First-principles data

FeTeS(100) (space group #31), 5.4 Å thick | AM05 (remark: doubtful) | γ_surf 1.1 J/m^2
Ga4AlN3P2 (space group R3m), (11-20) surface, 6.8 Å film | LDA (remark: doubtful: it includes the strain energy of another functional's geometry) | γ_surf 0.8 J/m^2